{"compound": "La₃Cu₂AgIn₃", "space_group": "No. 189", "method": "r2SCAN meta-GGA", "real part of the relative permittivity at 633 nm": 0.46, "imaginary part of the dielectric constant at a wavelength of 633 nm": 28}
{"compound": "Mg4HfPt5", "space_group": "P4/mmm", "method": "r2SCAN meta-GGA", "real part of the relative permittivity at 633 nm": -12, "imaginary part of the dielectric constant at a wavelength of 633 nm": 11}
{"compound": "MgRh₃B", "space_group": "No. 38", "method": "r2SCAN meta-GGA", "real part of the relative permittivity at 633 nm": -2.9, "imaginary part of the dielectric constant at a wavelength of 633 nm": 16}
{"compound": "NbCo₄Ga", "space_group": "No. 216", "method": "r2SCAN meta-GGA", "real part of the relative permittivity at 633 nm": -3.8, "imaginary part of the dielectric constant at a wavelength of 633 nm": 24}